Crystal & Space group & Case & Theory & Remark & Calculated energy gap [eV] & lab value \\
\hline
Sc4SnB2Se & P-6m2 & - & HISS & - & 0.0 & - \\
AlGaSe5 & I-4 & at 0.5 GPa & DFT (LDA) & doubtful: the k-points may have missed a band edge, or a crossing of bands & 1.6 & - \\
TaCu3 & Pm-3m & fixed TaCo3 cell & HSE12 & - & 0.0 & - \\
ScGa5N6 & P3m1 & fixed ScAl5N6 cell & DFT-r2SCAN & - & 3.0 & - \\
LuVO4 & Cmcm & - & GAM & - & 3.2 & LuVO4 (I41/amd): band gap = 3.8 eV (single crystal) \\
K6AgAuO2 & P-6m2 & - & r²SCAN50 & - & 4.1 & - \\
TiWRu6 & P4/mmm & - & DFT-r2SCAN & - & 0.0 & - \\
NaYAs2O7 & C2 & -1% uniaxial deformation along [100] & v2-sregTM & - & 4.1 & - \\